DFT results

At the PET-OMat-S (machine-learned potential) level, Y₂PtPdP₂ (yttrium platinum palladium phosphide) (P-6m2) (remark: without LO-TO splitting) shows a highest-frequency Γ mode without LO–TO splitting of 302 cm⁻¹.

According to r²SCAN+rVV10, intermetallic HfZrGa (P6₃/mmc) has a D(E) averaged from about 0.2 eV below to about 0.2 eV above EF of 0.866 states/eV per atom.